DFT results

| Crystal | Symmetry | Functional | Average electron effective mass [m_e] |
|---|---|---|---|
| Al4SbPBi2 | I-4 | r2SCAN+SOC | 0.12 |
| Cs3Sc2AlSb3H3 | R3 | r2SCAN+SOC | 1.19 |
| InGa3Al2N6 | P-4m2 | HLE16 | 0.27 |
| Ga2GeSe | I-42d | DFT-PBEsol | 0.02 |
| Ga2Te2Se | I41md | WC | 0.38 |
| MgInAlSeS3 | P1 | DFT-r2SCAN | 0.29 |
| BiSb3STe5 | R3m | r2SCAN+rVV10 | 0.16 |
| KNaAl2Po3Te | C2 | r2SCAN+SOC | 0.32 |
| SrGeF6 | Fm-3m | rev-vdW-DF2 | 0.67 |
| Lu3BiO4Br4 | I4mm | HSE06+D3(BJ) | 0.45 |
| Zn5Se2Te3 | I-4m2 | DFT-PBEsol | 0.09 |
| Pb4HgSTe4 | R3m | DFT-HSE06 | 0.19 |